Computed values

PBEsol+DMFT run on Ag2Sb2MnTe6 in C2/m finished: largest screened d-shell local moment in the paramagnetic phase = 4.026 μB, maximum equal-time d-shell moment = 4.117 μB
DFT-PBEsol run on ScGaIn4Sb6 in Pmm2, No. 25 finished: formation energy from the elements = -0.11 eV/atom
DFT-PBEsol run on MnNbTa in Imma, No. 74 finished: magnetic moment = 0.21 μB per atom
PET-OMat-S (machine-learned potential) run on ZnSb4Te7 in P-3m1, No. 164 (remark: doubtful: it includes the strain energy of another functional's geometry) finished: formation energy from the elements = -0.14 eV/atom